DFT results

At the SevenNet-0+D3(BJ) (machine-learned potential) level, Mn₃LiKO₆ (space group C2) shows a min. optical phonon freq. at Γ (imag. as negative) of -171.8 cm⁻¹.

At the MACE-MPA-0 (machine-learned potential) level, a 2D form of GeS (germanium(II) sulfide) (in-plane εxx = εyy = +1.5%) shows a min. optical phonon freq. at Γ (imag. as negative) of 81.58 cm⁻¹.